Calculated properties

Compound	System	Functional	Remark	Result
gaseous Mn(CO)⁺	cation of: carbonylmanganese	ωB97M-V//ωB97X-D3(BJ)	-	ground-state spin multiplicity (2S + 1) 7
gaseous Cr(dmamp)3	dmamp: 1-dimethylamino-2-methyl-2-propoxo	ωB97M-V//PBE0-D3(BJ)	-	ground-state multiplicity 4
gaseous Ge(SiH3)⁻	anion of: (silyl)germanium	ωB97M-V//ωB97X-D3(BJ)	-	ground-state spin multiplicity (2S + 1) 3
gaseous IrBr(CO)⁻	anion of: bromo(carbonyl)iridium	ωB97M-V//ωB97X-D3(BJ)	-	ground-state spin multiplicity (2S + 1) 2
gaseous Co(allyl)(CO)3⁺	cation of: (allyl)tricarbonylcobalt	ωB97M-V//ωB97X-D3(BJ)	-	ground-state spin multiplicity (2S + 1) 2
gaseous PtS2	name: platinum disulfide	ωB97M-V//ωB97X-D3(BJ)	spin-contaminated	ground-state spin multiplicity (2S + 1) 1
gaseous VMe2	name: dimethylvanadium	ωB97M-V//ωB97X-D3(BJ)	-	ground-state spin multiplicity (2S + 1) 4
gaseous Ag(MeCp)	-	ωB97M-V//PBE0-D3(BJ)	-	ground-state multiplicity 1
gaseous RuH2F⁻	anion of: fluorodihydridoruthenium	ωB97M-V//ωB97X-D3(BJ)	-	ground-state spin multiplicity (2S + 1) 3
gaseous MoCl2I⁺	cation of: dichloroiodomolybdenum	ωB97M-V//ωB97X-D3(BJ)	-	ground-state spin multiplicity (2S + 1) 3
gaseous Ti(OtBu)2⁻	anion of: bis(tert-butoxo)titanium	ωB97M-V//ωB97X-D3(BJ)	-	ground-state spin multiplicity (2S + 1) 2
gaseous CoCp(OH2)⁺	cation of: aqua(cyclopentadienyl)cobalt	ωB97M-V//ωB97X-D3(BJ)	-	ground-state spin multiplicity (2S + 1) 4
gaseous ReO(OMe)⁻	anion of: methoxooxorhenium	ωB97M-V//ωB97X-D3(BJ)	-	ground-state spin multiplicity (2S + 1) 2
gaseous Hf(OtBu)2	name: bis(tert-butoxo)hafnium	ωB97M-V//ωB97X-D3(BJ)	-	ground-state spin multiplicity (2S + 1) 1
gaseous In(allyl)Me⁻	anion of: (allyl)(methyl)indium	ωB97M-V//ωB97X-D3(BJ)	a structure keeps a stray imaginary mode	ground-state spin multiplicity (2S + 1) 1
gaseous TiFCl⁺	cation of: chlorofluorotitanium	ωB97M-V//ωB97X-D3(BJ)	-	ground-state spin multiplicity (2S + 1) 2
gaseous TaCl2Br⁻	anion of: bromodichlorotantalum	ωB97M-V//ωB97X-D3(BJ)	-	ground-state spin multiplicity (2S + 1) 4
gaseous ReO2⁺	cation of: rhenium dioxide	ωB97M-V//ωB97X-D3(BJ)	a ground state's spin is unsure	ground-state spin multiplicity (2S + 1) 3
gaseous NiBr2	-	ωB97M-V//PBE0-D3(BJ)	-	ground-state multiplicity 3
gaseous Ni(O2CH)⁺	cation of: (formato)nickel	ωB97M-V//ωB97X-D3(BJ)	-	ground-state spin multiplicity (2S + 1) 3
gaseous Mo(C2H4)(CO)4⁺	cation of: tetracarbonyl(ethylene)molybdenum	ωB97M-V//ωB97X-D3(BJ)	-	ground-state spin multiplicity (2S + 1) 2
gaseous TiCl(OEt)⁺	cation of: chloro(ethoxo)titanium	ωB97M-V//ωB97X-D3(BJ)	-	ground-state spin multiplicity (2S + 1) 2
gaseous HfCp(OMe)2⁻	anion of: (cyclopentadienyl)dimethoxohafnium	ωB97M-V//ωB97X-D3(BJ)	more diffuse functions might bind the anion more; the ion is at best metastable	ground-state spin multiplicity (2S + 1) 1
gaseous HfCpCl	name: chloro(cyclopentadienyl)hafnium	ωB97M-V//ωB97X-D3(BJ)	a ground state's spin is unsure; spin-contaminated	ground-state spin multiplicity (2S + 1) 1